formula, symmetry, case, theory, result
rhombohedral Pd2Te3, No. 166, -, r²SCAN+rVV10, electronic DOS in a window of about ±0.2 eV centered on the Fermi energy 0.366 states/eV per atom
Mo2Cu3Ni3, P-6m2, -, GGA-PBEsol, electronic DOS in a window of about ±0.2 eV centered on the Fermi energy 1.297 states/eV per atom
orthorhombic PdAg2Se, No. 63, "-2.25% biaxial strain in the (001) plane, other dimensions held", HSE06, electronic DOS in a window of about ±0.2 eV centered on the Fermi energy 0.096 states/eV per atom
orthorhombic Au5Al3, No. 65, -, HSE12s+SOC, electronic DOS in a window of about ±0.2 eV centered on the Fermi energy 0.176 states/eV per atom
monoclinic Tl2Te5, No. 12, -, OFR2, electronic DOS in a window of about ±0.2 eV centered on the Fermi energy 0.078 states/eV per atom
hexagonal NbCrPt6, No. 187, -, HISS, electronic DOS in a window of about ±0.2 eV centered on the Fermi energy 0.423 states/eV per atom; degree of spin polarisation around EF -13.56 %; max. atomic spin moment ms 3.530 μB
orthorhombic W5Co, No. 65, -1.5% uniaxial strain along [100], r²SCAN, electronic DOS in a window of about ±0.2 eV centered on the Fermi energy 0.515 states/eV per atom; degree of spin polarisation around EF 6.68 %; max. atomic spin moment ms 1.765 μB
orthorhombic Hf3GeO, No. 63, -, GGA-PBEsol, electronic DOS in a window of about ±0.2 eV centered on the Fermi energy 0.313 states/eV per atom
tetragonal Zr2PtIr3Si4, No. 115, -, SCAN, electronic DOS in a window of about ±0.2 eV centered on the Fermi energy 0.293 states/eV per atom
rhombohedral Cr2SnC, No. 160, -, HSE06, electronic DOS in a window of about ±0.2 eV centered on the Fermi energy 0.239 states/eV per atom; degree of spin polarisation around EF 24.39 %; max. atomic spin moment ms 3.105 μB
tetragonal Ni2OCl2, No. 141, -, GGA-PBEsol, electronic DOS in a window of about ±0.2 eV centered on the Fermi energy 0.416 states/eV per atom
hexagonal ZnAl2B6, No. 191, on the lattice of MgAl2B6, GGA-PBEsol, electronic DOS in a window of about ±0.2 eV centered on the Fermi energy 0.105 states/eV per atom